Formula & Case & Method & Remark & Result \\
\hline
tetragonal (P42/nmc) Hf$_{0.5}$Zr$_{0.5}$O$_{2}$ co-doped with La on 3.12% and Y on 3.12% of the cation sites, with compensating vacancies on 1.56% of the O sites & stress-free, one quasi-random Hf15Zr15LaYO63 cell & r2SCAN+rVV10 & the tetragonal cell is distorted, and is tetragonal only on average & mass density 8.108 g/cm3 \\
Ag at the Mo(001)/TiN(001) coincidence interface & one solute atom per 0.79 nm², matched at 8:9 surface cells, rotated by 45°, TiN strained by -0.7% and -0.7% & RPBE & the same calculation in r2SCAN missed its lab check; an idealized interface, with no sites tried inside the TiN & Rice-Wang change in work of separation per solute atom, solute on the TiN fracture surface (negative if embrittling) 1.30 eV \\
5-cation-layer brookite TiO$_{2}$(010) slab in vacuum & indexed on a 9.2 × 5.4 × 5.1 Å cell, bare & r2SCAN on r2SCAN+rVV10 geometries & not checked against measurements; these methods wrongly put other TiO2 phases below rutile & energy above the bulk P42/mnm rutile phase 281.5 meV per cation; ΔE$_{bulk}$ of the parent crystal vs. rutile (P42/mnm) -28.7 meV per cation \\
amorphous Al$_{2}$O$_{3}$ surface with an OH density of 7.2 nm⁻² & reaction C3H9Si* + H2 → C3H10Si + H* at a full inhibitor layer of chlorotrimethylsilane (bound by SiMe3Cl + H* → SiC3H9* + HCl; 2.7 per nm²), 1.11 nm² cell, gas at 10 Pa & transition-state theory on optB88-vdW//r2SCAN+rVV10 & r2SCAN+rVV10 missed its lab check on layers' densities and losses; one patch of a glass that a learned potential made; the slab has a lower form; with estimated vibrations & common logarithm of the net per-site reaction rate in s⁻¹ at 150 °C, competition from other reactions ignored -25.9; common logarithm of the net per-site reaction rate in s⁻¹ at 250 °C, competition from other reactions ignored -20.5; common logarithm of the net per-site reaction rate in s⁻¹ at 350 °C, competition from other reactions ignored -16.8; common logarithm of the net per-site reaction rate in s⁻¹ at 450 °C, competition from other reactions ignored -14.2 \\